Computed values

Task: estimate the DFT-r2SCAN result for a Zn atom (bonded to 4 O; 3.50 Å from the defect) at an O vacancy holding one H (charge -1; as H on metal; the missing O was bonded to 2 In and 1 Ga; nearest metals Ga at 2.0 Å, In at 2.6 Å, In at 2.9 Å, Ga at 2.9 Å and Zn at 3.3 Å) in amorphous InGaZnO4 of low density (5.53 g/cm³) (remark: not checked against measurements; a learned potential made the glass; metals trap two of the electrons, and in HSE06 such forms are almost never as stable as charge +1; without the cell's charged background, about 0.2 eV higher per unit of positive charge; with the core hole its sign may differ).
Answer: ΔEB(Zn 1s, initial state) with respect to the pristine-film Zn average 0.35 eV and change in the atom's initial-state Zn 1s binding energy on introducing the defect 0.23 eV

Q: What does DFT-r2SCAN give for a Zn atom (bonded to 5 O; 2.44 Å from the defect) at interstitial H (charge +1; as a hydroxyl; nearest metals Zn at 2.4 Å, Zn at 2.4 Å, Zn at 2.4 Å, In at 2.5 Å and In at 2.7 Å) in amorphous In-Zn oxide (In:Zn = 1:3) (remark: not checked against measurements; a learned potential made the glass; without the cell's charged background, about 0.2 eV higher per unit of positive charge; with the core hole its sign may differ)?
A: The ΔEB(Zn 1s, initial state) with respect to the pristine-film Zn average is -0.37 eV and the change in the atom's initial-state Zn 1s binding energy on introducing the defect is 0.11 eV.

Task: estimate the DFT-r2SCAN result for a Zn atom (bonded to 4 O; to 5 O without the defect; 3.91 Å from the defect) at interstitial H (charge +1; as a hydroxyl; nearest metals Zn at 2.5 Å, Zn at 2.6 Å, In at 2.7 Å, In at 3.0 Å and Zn at 3.3 Å) in amorphous 5:1:6 indium-gallium-zinc oxide (remark: not checked against measurements; a learned potential made the glass; without the cell's charged background, about 0.2 eV higher per unit of positive charge; with the core hole its sign may differ).
Answer: ΔEB(Zn 1s, initial state) with respect to the pristine-film Zn average 0.35 eV and change in the atom's initial-state Zn 1s binding energy on introducing the defect 0.05 eV

Q: What does DFT-r2SCAN give for a Zn atom (bonded to 4 O; 3.47 Å from the defect) at an O vacancy holding one H (charge -1; as H on metal; the missing O was bonded to 2 Ga and 2 Zn; nearest metals Zn at 1.9 Å, Ga at 2.1 Å, Ga at 2.1 Å, Zn at 2.2 Å and Zn at 3.2 Å) in amorphous Ga-Zn oxide (Ga:Zn = 1:1) (remark: not checked against measurements; a learned potential made the glass; metals trap two of the electrons, and in HSE06 such forms are almost never as stable as charge +1; without the cell's charged background, about 0.2 eV higher per unit of positive charge; with the core hole its sign may differ)?
A: The ΔEB(Zn 1s, initial state) with respect to the pristine-film Zn average is -0.88 eV and the change in the atom's initial-state Zn 1s binding energy on introducing the defect is -0.14 eV.